compound  symmetry  functional  shear modulus [GPa]  Young's modulus [GPa]
Ba₂HgSe₂  Cmcm, orthorhombic  r2SCAN  15  37
HfAl₄C₄  P3̄m1, trigonal  r2SCAN  135  328